First-principles data

When tetragonal manganese tin oxide (MnSnO$_{4}$) (I4$_{1}$md) is calculated with DFT (r2SCAN), the density is 6.17 g/cm³, the energy above competing phases is 66 meV/atom and the cohesive energy is 4.85 eV/atom.